Computed values

ordered CdTe₀.₇₅Se₀.₂₅ (I4̄2m), neutral selenium vacancy defect; r2SCAN+rVV10; change of the net moment by a vacancy 0.00 μB
α-tricadmium tellurate, neutral cadmium vacancy defect; r2SCAN; change of the net moment by a vacancy 1.95 μB
Cu2CdGeTeSe3 (Cm), neutral Cu vacancy; r2SCAN; change of the net moment by a vacancy 0.00 μB
La₄MgTi₃O₁₂ (P1̄), neutral oxygen vacancy defect; r2SCAN; change of the net moment by a vacancy 0.00 μB